First-principles data

Crystal; Symmetry; System; Method; Remark; Computed electronic band gap [eV]; lab value
iodine bromide; #63; same cell size and shape as ICl; RS-DDH+SOC; -; 2.80; -
Ca4CoCuAg2N2; #139; -; optB88-vdW+SOC; -; 0.00; -
Sc3Ru2Tl; P4/mmm; on the lattice of Sc3Ru2Al; rev-vdW-DF2; -; 0.00; -
Sn2SiC; P3m1; +2% uniaxial strain along [0001]; DFT (r2SCAN); -; 0.00; -
lead diselenide; #140; under uniaxial strain of +0.75% in the [100] direction; optB88-vdW; -; 0.00; -
mercury(II) molybdate; #15; under uniaxial strain of +0.8% in the [100] direction; r²SCAN0; -; 4.52; -
Cs2PdH4; #136; under uniaxial strain of +2.4% in the [001] direction; DFT (LDA); -; 2.89; -
KI2; C2/m; -; hybrid DFT (HSE06); -; 2.89; -
Pd3Zn; #221; ε_biax = -1.5% in the (001) plane; hybrid DFT (HSE06); -; 0.00; -
Ca2MgPd2; #71; (001) biaxial strain, ε∥ = +2.4%, ε⊥ = 0; HSEsol; -; 0.00; -
NbAu3; #123; -; hybrid DFT (HSE06); -; 0.00; -
SnZrS3Se; #8; -; HSE06+D3(BJ); -; 0.56; -
CsK2Au3Bi2; R-3m; -; hybrid DFT (HSE06); -; 1.31; -
Al5As4Sb; I-4; -; r²SCAN+rVV10; -; 1.65; -
RhNiIn2; #225; -; DFT (r2SCAN); -; 0.00; -
ordered BeCd0.5Zn0.5TeSe; #25; -; DFT (PBEsol); -; 1.22; -
orthorhombic silicon disulfide; #72; uniaxially strained by -2.25% along [010], zero transverse strain; mTASK; -; 4.52; -
V2SnPtS8; #156; -; hybrid DFT (HSE06); -; 0.00; -
V2IrC; #160; under uniaxial strain of -0.5% in the [11-20] direction; DFT (LDA); -; 0.00; -
C49 TiSi2; Cmcm; +4.5% uniaxial strain along [001]; WC; -; 0.00; unstrained TiSi2 (C49, Cmcm): band gap = 0 eV (metallic, no gap)
AuCoPd2As2; #115; -; HISS; -; 0.00; -
ZrCuIn5; #123; -; mBEEF; -; 0.00; -
Sr3Mg2Cu2As4; P-3m1; -; PBE0; doubtful: the step to a band edge, which was taken from another method's bands, may not hold here; 1.61; -
SrSnSO6; P312; -; hybrid DFT (HSE06); -; 4.73; -